Computed values

a single Co adatom on bare α-quartz SiO2(0001), closed by siloxane bridges by transition-state theory on rev-vdW-DF2 with r2SCAN+rVV10's prefactor (remark: the same calculation in r2SCAN+rVV10 missed its lab check on barriers; the search for paths was incomplete; a saddle lies slightly off the traced path; only a scale, as the barrier is under 3 kT) → jump rate per path in the next-easiest direction after the easiest at 100 °C 2.9e+11 s⁻¹, jump rate per path in the next-easiest direction after the easiest at 250 °C 6e+11 s⁻¹, jump rate per path in the next-easiest direction after the easiest at 400 °C 9e+11 s⁻¹
a single Ta adatom on bare AlN(10-10) by transition-state theory on r2SCAN+rVV10 (remark: this method missed its lab check on barriers; assumes that the spin changes freely along the path) → jump rate per path in the next-easiest direction after the easiest at 25 °C 8.1e-38 s⁻¹, jump rate per path in the next-easiest direction after the easiest at 100 °C 1e-27 s⁻¹, jump rate per path in the next-easiest direction after the easiest at 250 °C 3.3e-16 s⁻¹, jump rate per path in the next-easiest direction after the easiest at 400 °C 8.1e-10 s⁻¹